Simulation summary

With HSE, we obtain for Mg on C's site next to Sn on C's site in C (Fd-3m) (charge +2, spin 1, about C3v symmetry) (remark: such values missed their lab check; probably depends on the cell's size; not corrected for spin contamination) a zero-field splitting D (spin-spin part only) of 863 MHz and a size of the zero-field splitting E (spin-spin part only) of 0.00 MHz.
Calculations on a B substitutional on Al next to interstitial N in wurtzite AlN (charge q = +1, electron spin 1, symmetry ≈ Cs) with r2SCAN on HSE06 geometries (remark: such values missed their lab check; the ground state is unsure; not corrected for spin contamination) yield a zero-field splitting D (spin-spin part only) of 17224 MHz and a size of the zero-field splitting E (spin-spin part only) of 189 MHz.